Calculated properties

With DFT-r2SCAN, we obtain for a film of ErSb on Ga₂AsSb(001) an interfacial energy of 0.47 J/m². With DFT-r2SCAN, we obtain for a film of Ru on AlGaAs₂(001) an interfacial energy of 1.37 J/m². Calculations on a film of Hf on SiGe(110) with DFT-r2SCAN yield an interfacial energy of -0.63 J/m². With DFT-r2SCAN, we obtain for a film of YTe on 4H-SiC(0001) an interfacial energy of 1.48 J/m². Calculations on a film of AuGa on 6H-SiC(0001̄) with DFT-r2SCAN yield an interfacial energy of 1.55 J/m². With DFT-r2SCAN, we obtain for a film of C₄₉-TiSi₂ on c-BN(110) an interfacial energy of 3.42 J/m². With DFT-r2SCAN, we obtain for VNi2Ga on InGaAs2(001) an interfacial energy of 0.38 J/m². Calculations on a film of NbPd₃ on GaN(0001̄) with DFT-r2SCAN yield an interfacial energy of 1.55 J/m². Calculations on a film of CuZn on Ge(001) with DFT-r2SCAN yield an interfacial energy of 1.00 J/m². Calculations on PtSi on SiGe(110) with DFT-r2SCAN yield an interfacial energy of 0.86 J/m². Calculations on a film of Ba on diamond(110) with DFT-r2SCAN yield an interfacial energy of 3.61 J/m². Calculations on a film of WIr₃ on BAs(001) with DFT-r2SCAN yield an interfacial energy of 1.69 J/m². Calculations on Lu3Si5 on Si(001), with segregated Ag with DFT-r2SCAN yield an interfacial energy of 0.74 J/m². With DFT-r2SCAN, we obtain for a film of Ta₂B on ZnO(0001) an interfacial energy of -1.04 J/m². With DFT-r2SCAN, we obtain for a film of Ni₂Ge on diamond(001) an interfacial energy of 3.59 J/m². Calculations on a film of α-FeSi₂ on Si(110), with segregated Pt with DFT-r2SCAN yield an interfacial energy of 0.74 J/m². With DFT-r2SCAN, we obtain for ZrRu2 on Si(001) an interfacial energy of -0.23 J/m². Calculations on a film of Pt₃In on GaN(0001) with DFT-r2SCAN yield an interfacial energy of 0.59 J/m². With DFT-r2SCAN, we obtain for a film of Zr on AlGaAs₂(110) an interfacial energy of -0.96 J/m². With DFT-r2SCAN, we obtain for a film of CoSi on SiGe(001) an interfacial energy of 1.67 J/m². Calculations on a film of Pt₂Si on CdZnTe₂(001) with DFT-r2SCAN yield an interfacial energy of 0.95 J/m². With DFT-r2SCAN, we obtain for a film of Mo₂B on ZnO(101̄0) an interfacial energy of 1.87 J/m². Calculations on ScSe on c-BN(001) with DFT-r2SCAN yield an interfacial energy of 2.71 J/m². With DFT-r2SCAN, we obtain for a film of ScGa₃ on InGaAs₂(001) an interfacial energy of 0.19 J/m².